Computed values

Crystal  Symmetry  System  Theory  Remark  Result
WSnSe4  P-6m2  Sb substituting for Se (next to 3 W), 6.25% Sb  DFT (PBEsol)  doubtful: the average over energy may be far from the value at the Fermi level itself, and can even change the other way  N(E) within ~0.4 eV of EF 0.337 states/eV per atom
ZrTa2C3  P-3m1  -  DFT (r2SCAN)  -  N(E) within ~0.4 eV of EF 0.264 states/eV per atom
Sn3SiGe4  P-43m  B substituting for Sn, 1 in 12  DFT-LDA  doubtful  N(E) within ~0.4 eV of EF 0.126 states/eV per atom
Pt6GeGa2  P-6  -  SCAN  -  N(E) within ~0.4 eV of EF 0.432 states/eV per atom
Ni2MnAl  P4/mmm  -  WC  -  N(E) within ~0.4 eV of EF 0.585 states/eV per atom; degree of spin polarisation around EF -35.38 %; highest spin moment of any atom 3.198 μB
A15 V3Sn  -  Pb substitutional on Sn, 12.5% Pb  r2SCAN+rVV10  doubtful  N(E) within ~0.4 eV of EF 1.072 states/eV per atom
Ti4NbRu5  P4/m  Hf substitutional on Ti, 1 in 12  DFT (PBEsol)  -  N(E) within ~0.4 eV of EF 0.441 states/eV per atom
Mn2FeCo3Ni6  Pmm2  Li substitutional on Ni (site 5 of 6), 16.7% Li  WC  -  N(E) within ~0.4 eV of EF 1.117 states/eV per atom; degree of spin polarisation around EF -20.68 %; net magnetic moment of the simulation cell (spin only) 15.93 μB; highest spin moment of any atom 3.083 μB
Pt2Bi3Sb  R-3  Cd substitutional on Sb, 1 in 4  DFT (PBE)  -  N(E) within ~0.4 eV of EF 0.415 states/eV per atom
Pd2SeS3  Pc  -  DFT (PBE)  -  N(E) within ~0.4 eV of EF 0.151 states/eV per atom
Hf2Zr2N3  R3m  -  DFT (r2SCAN)  doubtful  N(E) within ~0.4 eV of EF 0.407 states/eV per atom
TaS2  -  nanosheet  DFT (PBEsol)  doubtful  N(E) within ~0.4 eV of EF 0.600 states/eV per atom
Ga6N5P  P3m1  neutral N vacancy (site 1 of 5), 36-atom cell  DFT (r2SCAN)  -  N(E) within ~0.4 eV of EF 0.104 states/eV per atom
hcp Mg  P6_3/mmc  -  r2SCAN+rVV10  -  N(E) within ~0.4 eV of EF 0.353 states/eV per atom
TiAg3  Pm-3m  Hf substitutional on Ti, 25% Hf  DFT (PBE)  -  N(E) within ~0.4 eV of EF 1.538 states/eV per atom; net magnetic moment of the simulation cell (spin only) 0.022 μB; highest spin moment of any atom 0.006 μB; degree of spin polarisation around EF 37.04 %
Pt2SSe2Te  P3m1  Cl substitutional on Te, 11.1% Cl  DFT (r2SCAN)  doubtful  N(E) within ~0.4 eV of EF 0.240 states/eV per atom
Ca2SnPCl3  P4/mmm  neutral Cu interstitial, 28-atom cell  DFT (PBE)  -  N(E) within ~0.4 eV of EF 0.166 states/eV per atom
C15 CaNi2  -  Hf substitutional on Ca, 1 in 8  DFT (PBE)  -  N(E) within ~0.4 eV of EF 0.781 states/eV per atom
TaWMo2N4  P2/m  neutral W-on-Mo antisite (site 1 of 2), 32-atom cell  DFT (r2SCAN)  -  N(E) within ~0.4 eV of EF 0.413 states/eV per atom
CuInSe2  R3m  -  PBE+D3(BJ)  -  N(E) within ~0.4 eV of EF 0.144 states/eV per atom
TiNbAl6  Cmmm  neutral Nb vacancy, 32-atom cell  DFT (PBE)  -  N(E) within ~0.4 eV of EF 0.345 states/eV per atom
TaNbC  Cm  -  DFT (r2SCAN)  -  N(E) within ~0.4 eV of EF 0.388 states/eV per atom
In3NPAs  P3m1  Se substitutional on P, 1 in 4  DFT-LDA  -  N(E) within ~0.4 eV of EF 0.119 states/eV per atom
MgSc3Ag4  Im-3m  -  revTPSS  doubtful: the average over energy may be far from the value at the Fermi level itself, and can even change the other way  N(E) within ~0.4 eV of EF 0.839 states/eV per atom